Simulation summary

compound, space group, method, result
BaHfO8V2, "P-3m1, #164", HSE06, calculated band-gap energy 4.72 eV
MnRu3, Pmmn, PBEsol, mean atomic volume 12.6 Å^3/atom